First-principles data

HSE06 on r²SCAN geometries run on amorphous InGaZnO₄ with a low mass density of 5.53 g cm⁻³, Ga atom (with a share of the trapped electrons; neighbours O at 1.92, 1.92 and 1.96 Å; nearest metal Zn at 2.51 Å; 1.74 Å from the defect) at an O vacancy (charge 0; the missing O was bonded to 1 In, 2 Ga and 1 Zn; nearest metals Zn at 1.5 Å, Ga at 1.7 Å, Ga at 2.3 Å, In at 2.4 Å and Ga at 3.7 Å) (remark: such values missed their lab check; a learned potential made the glass) finished: quadrupole coupling C_Q of ⁷¹Ga = 16.7 MHz, field-gradient asymmetry η = 0.29